Calculated properties

Calculations on interstitial H in amorphous InGaZnO4 of low density (5.53 g/cm³) (mean over samples, Fermi level at the conduction band minimum, against ½H2) with DFT (r2SCAN) (remark: a learned potential made the glass; not checked against measurements) yield a defect formation energy at the lowest-energy site, q = +1 of -1.18 eV and a minimum formation energy across sites in the -1 charge state, excluding non-hydride configurations at -1 of 0.60 eV.